| crystal | functional | log10 of the forward rate constant in s⁻¹ (200 °C) | log10 of the forward rate constant in s⁻¹ (300 °C) | log10 of the forward rate constant in s⁻¹ (400 °C) | log10 of the backward rate constant in s⁻¹ (300 °C) |
|---|---|---|---|---|---|
| cyclo[C(CH₃)(O)CHCHCHCHCH]* → CH₃C(O)CHCHCHCHCH* on Mo(110) | harmonic transition-state theory on RPBE//rev-vdW-DF2 | 7.9 | 8.8 | 9.4 | 4.1 |